anatase TiO2 with 1 Al for Ti and 1 interstitial H in 16 formula units, lowest arrangement found, stress-free, space group P1
functional: HSE06 on r²SCAN+rVV10 geometries
remark: not checked against measurements
calculated electronic band gap: 3.71 eV

polar orthorhombic Hf0.5Zr0.5O2 (space group 29) with a cation-site Ti fraction of 6.25%, (001) film, ε_xx = ε_yy = +2%, single SQS cell (Hf15Zr15Ti2O64), lowest unconstrained switching pathway found, 32 f.u. switched
functional: HSE06 on r²SCAN+rVV10 geometries
calculated electronic band gap (at the transition state): 4.73 eV

perovskite CaTiO3 with 2 Ta substituting for Ti and 1 Ca vacancy per 8 formula units, stress-free P1 structure, lowest-energy arrangement identified
functional: DD-PBE0 on r²SCAN+rVV10 geometries
remark: not checked against measurements
calculated electronic band gap: 4.03 eV

stack of MoS2, MoS2 and WS2 (bottom to top) in AbA CaC BcB stacking, sites labeled bottom to top, uppercase for anions and lowercase for cations, strained to the same lattice parameter
functional: HSE06 on r²SCAN+rVV10 geometries
remark: not checked against measurements
calculated electronic band gap: 1.55 eV

anatase TiO2 co-doped with 2 In and 2 Sb on Ti sites per 8 formula units, stress-free P2221 structure, lowest-energy arrangement identified
functional: r²SCAN+rVV10
remark: not checked against measurements
calculated electronic band gap: 3.20 eV

tetragonal (P42/nmc) ZrO2:Gd with Gd at a cation-site fraction of 6.25% and compensating V_O at an O-site fraction of 1.56%, in-plane cell vectors of the polar phase's (111) plane scaled by +2% biaxial strain, own orientation of lowest energy, one special quasi-random Zr30Gd2O63 cell
functional: HSE06 on r²SCAN+rVV10 geometries
remark: not checked against measurements; the tetragonal cell is distorted, and is tetragonal only on average; 4f levels left out
calculated electronic band gap (counting any defect levels): 5.54 eV

Hf0.5Zr0.5O2 + 18.8 at.% Ti (cation basis), orthorhombic Pbca, antipolar, fully relaxed, single Hf13Zr13Ti6O64 SQS
functional: r²SCAN+rVV10
remark: not checked against measurements
calculated electronic band gap (counting any defect levels): 3.06 eV

Ba-substituted rocksalt MgO (2 Ba_Mg per 16-f.u. cell), one quasi-random cell, stress-free, space group Fmm2
functional: HSE06 on r²SCAN+rVV10 geometries
remark: not checked against measurements; the rock-salt cell is partly reconstructed
calculated electronic band gap: 4.68 eV

wurtzite-type GaN doped with magnesium on 8.33% of the cation sites and oxygen on 8.33% of the anion sites, 0 GPa, one Ga44Mg4N44O4 quasirandom supercell, lowest of the unconstrained ferroelectric switching paths found, 48 formula units
functional: HSE06 on r²SCAN+rVV10 geometries
calculated electronic band gap (at the transition state): 3.01 eV

scandium-doped wurtzite GaN (16.7% of cation sites) with dopants filling consecutive basal planes in turn, Ga40Sc8N48 cell at zero stress, uniform ferroelectric switching through the h-BN-like structure
functional: HSE06 on r²SCAN+rVV10 geometries
calculated electronic band gap (at the transition state): 2.50 eV

layered hexagonal GaN alloyed with In (33.3% of the cation sublattice), flat layers imposed, in-plane cell vectors of the wurtzite phase's (0001) plane scaled by -3% biaxial strain, one special quasi-random Ga32In16N48 cell
functional: DFT-LDA
remark: the same calculation in HSE06 missed its lab check
calculated electronic band gap (counting any defect levels): 0.92 eV

wurtzite Al0.67Sc0.33N doped with 12.5% In on the cation sites, fully relaxed, single Al26Sc16In6N48 SQS
functional: GGA-PBEsol
remark: the same calculation in HSE06 missed its lab check
calculated electronic band gap (counting any defect levels): 2.85 eV

germanium-doped HfO2, orthorhombic, space group Pbcn (No. 60), 18.8% cation-site doping, fully relaxed, single Hf26Ge6O64 SQS
functional: HSE06 on r²SCAN+rVV10 geometries
remark: not checked against measurements
calculated electronic band gap (counting any defect levels): 5.60 eV

antipolar orthorhombic Pbca Hf0.5Zr0.5O2, in-plane cell vectors of the polar phase's (111) plane scaled by +1% biaxial strain, own orientation of lowest energy, one special quasi-random Hf16Zr16O64 cell
functional: r²SCAN
remark: not checked against measurements
calculated electronic band gap: 4.43 eV

wurtzite GaN doped with 41.7% La on the cation sites, fully relaxed, single Ga28La20N48 SQS
functional: HSE
remark: this method missed its lab check
calculated electronic band gap (counting any defect levels): 2.20 eV

the 180° domain wall on (21-30) in wurtzite MgSe, an IDB* with a kink every 2½ cells, whose step moves those kinks
functional: r²SCAN+rVV10
remark: not checked against measurements; small changes of the gap are unreliable
calculated electronic band gap (of a single domain, on the supercell's k-mesh): 3.33 eV
calculated electronic band gap (with the walls, on the supercell's k-mesh): 3.28 eV
upward shift of the valence band top from its single-domain position: 0.07 eV
CBM relative to the single-domain CBM: 0.02 eV